Simulation summary

compound, space group, functional, mean atomic volume [Å3/atom]
RbNiRhS3, "P2_1/m, monoclinic", r²SCAN, 21.1